crystal & space group & case & theory & pair binding energy for N$_\text{C}^{+}$ + V$_\text{C}^{0}$ ⇌ (N$_\text{C}$-V$_\text{C}$)$^{+}$ (positive = bound) [eV] & pair binding energy for N$_\text{C}^{+}$ + V$_\text{C}^{-}$ ⇌ (N$_\text{C}$-V$_\text{C}$)$^{0}$ (positive = bound) [eV] & pair binding energy for N$_\text{C}^{0}$ + V$_\text{C}^{-}$ ⇌ (N$_\text{C}$-V$_\text{C}$)$^{-}$ (positive = bound) [eV] & pair binding energy for N$_\text{C}^{-}$ + V$_\text{C}^{-}$ ⇌ (N$_\text{C}$-V$_\text{C}$)$^{2-}$ (positive = bound) [eV] \\
\hline
cubic C & Fd-3m, no. 227 & V$_\text{C}$–N$_\text{C}$ pair & DFT-r2SCAN & 2.07 & 3.40 & 4.07 & 3.82 \\